BeHg3Te3S in R3m
functional: DFT-PBEsol
hole conductivity effective mass (directional harmonic mean): 0.114 m_0
G_VRH: 15.61 GPa
Young's modulus (Voigt–Reuss–Hill average): 42.17 GPa
highest zone-center phonon frequency of the computed cell: 526.2 cm^-1
BeHg3Te4–BeHg3S4 mixing energy (P-43m endmembers as reference): 20.75 meV atom⁻¹
ν_H: 0.351

ordered Mg0.25Cd0.75Te in Pm-3m, No. 221
functional: DFT-PBEsol
ΔH_f: -0.39 eV/atom

Sn8GaTlZn6Ba4 in I-42m, No. 121
functional: DFT-r2SCAN
calculated bandgap: 0.00 eV

Ga2Zn2Cu7 in Imm2, No. 44, (0 1 0) surface, 5.4 Å thick
functional: DFT-r2SCAN
average nearest-neighbor distance: 2.452 Å
geometric slab thickness excluding atomic radii: 4.319 Å
separation of the closest pair of atoms: 2.428 Å

Cu2BaGeS4 in P3_121, No. 152, neutral vacancy on the copper sublattice (V_{Cu}), 24-atom host supercell
functional: DFT (LDA)
remark: doubtful
total magnetization of the cell: 0.477 μ_B
maximum atom-resolved spin moment: 0.069 μ_B

In3AlAu4Ti4 in Imm2, No. 44
functional: SevenNet-0 (machine-learned potential)
ΔH_f: -0.37 eV/atom

CrRbI3 in C2/m, No. 12, (1 0 0) surface, 6.8 Å thick
functional: HSE12
remark: doubtful: it includes the strain energy of another functional's geometry
γ_surf: 0.08 J/m²

Ni3FeB2 in C2, No. 5
functional: DFT-HSE06
average DOS within approximately ±0.4 eV of the Fermi level: 0.293 states/eV per atom
spin polarization near the Fermi level: -25.63 %
maximum atom-resolved spin moment: 2.917 μ_B

GaS in Cm, No. 8
functional: r2SCAN+D3(BJ)
bulk modulus K: 36 GPa
experiment: GaS (P63/mmc): bulk modulus 37 GPa

AuNi2Zr2 in P4/mbm, No. 127
functional: DFT-PBEsol
volume per atom: 15.9 Å³ per atom

InBi3Sn2Se8 in C2/m, No. 12
functional: AM05
calculated largest energy gap near the Fermi level: 0.321 eV
calculated energy gap between occupied and unoccupied states: 0.321 eV

Lu2Ge2O7 in C2/m, No. 12
functional: DFT-PBEsol
ΔH_f: -2.63 eV/atom

FeMoV2 in Fm-3m, No. 225, (1 1 0) surface, 6.2 Å thick
functional: DFT (LDA)
WF: 5.14 eV

SnAg6Sb in P4/mmm, No. 123, magnesium incorporated on the tin sublattice (Mg_{Sn}), 1 out of 4
functional: DFT-r2SCAN
remark: doubtful
substitution energy E_sub: -0.47 eV

MoNbV2Te8 in Pmm2, No. 25, neutral vacancy on the vanadium sublattice (v_{V}) (site 2 of 2), 24-atom host supercell
functional: rVV10
remark: doubtful
total magnetization of the cell: 0.000 μ_B

Zn2IrMg in I4/mmm, No. 139, (1 0 0) surface, 5.7 Å thick
functional: DFT-PBEsol
WF: 4.46 eV

PdPtFe2 in P4/mmm, No. 123, (1 1 0) surface, 3.8 Å thick
functional: PBEsol+SOC
remark: doubtful
average DOS within approximately ±0.2 eV of the Fermi level: 1.079 states/eV per atom

Sc3SbSe2 in C2/c, No. 15, (0 1 0) surface, 17.6 Å thick
functional: DFT-HSE06
average DOS within approximately ±0.2 eV of the Fermi level: 0.465 states/eV per atom

In3As2Sb in Cmc2_1, No. 36
functional: DFT (LDA)
remark: doubtful: it includes the strain energy of another functional's geometry
ΔH_f: -0.14 eV/atom

Pd3NdS4 in Pm-3n, No. 223, neutral vacancy on the neodymium sublattice (V_{Nd}), 32-atom host supercell
functional: DFT-r2SCAN
average DOS within approximately ±0.4 eV of the Fermi level: 0.192 states/eV per atom
spin polarization near the Fermi level: 3.12 %
total magnetization of the cell: 8.986 μ_B
maximum atom-resolved spin moment: 2.712 μ_B

Hf3RuZn2, (110) film, about 9 Å thick
functional: DFT-PBEsol
WF: 4.31 eV

InAuPt2La3Mg2 in Amm2, No. 38, neutral magnesium on the indium site (Mg_{In}), 36-atom host supercell
functional: WC
average DOS within approximately ±0.4 eV of the Fermi level: 0.697 states/eV per atom

Y2AgZn3Ga4 in P-4m2, In substituting for Zn (4-fold site), 1 in 12
functional: DFT (LDA)
remark: doubtful: it includes the strain energy of another functional's geometry
substitution energy E_sub: 0.05 eV

Ir3Ru3W2 in P-6m2, No. 187, molybdenum incorporated on the tungsten sublattice (Mo_{W}) (site 1 of 2), 1 out of 6
functional: DFT-r2SCAN
average DOS within approximately ±0.4 eV of the Fermi level: 0.520 states/eV per atom